According to HSE06, substitutional Sr on the K site in scheelite-type KRuO4 (1 in 4) (remark: doubtful: it includes the strain energy of another functional's geometry) has a ΔE_sub of -2.8 eV.

According to PBEsol, substitutional F on the O site (6-fold site) in barium titanium niobium oxide BaTi2Nb2O6 [Cmmm] (1 in 18) has a ΔE_sub of -0.3 eV.

According to PBEsol, Nb substituting for Al in ZnAl2O4 spinel [Fd-3m] (1 in 8) has a ΔE_sub of 4.3 eV.

According to AM05, substitutional C on the Ge site (site 5 of 5) in Sn3Ge5Si4 [Cm] (1 in 15) (remark: doubtful: it includes the strain energy of another functional's geometry) has a ΔE_sub of 2.0 eV.